[LDA] rhombohedral MoS2, nanosheet, 2 monolayers: mean electron effective mass = 0.44 electron masses
[LDA+U] Ca2TiSnO6 (I4/m): mean electron effective mass = 0.59 electron masses
[PBEsol] Mg2Sn5GeO8 (Pm): mean electron effective mass = 0.36 electron masses
[MS2] HfZrSn2S8 (Pm): mean electron effective mass = 0.79 electron masses
[PBEsol+D3(BJ)] Na3Li5O4 (P-43m): mean electron effective mass = 0.50 electron masses
[PBEsol] CsRbY2Cd2N4 (P222): mean electron effective mass = 0.28 electron masses
[AM05] HfSnMoS6, nanosheet (remark: doubtful: the gap is so narrow that the bands may be inverted): mean electron effective mass = 0.40 electron masses
[PBE+D3(BJ)] 2H-WSSe (P63mc), sheet, 2 layers: mean electron effective mass = 0.61 electron masses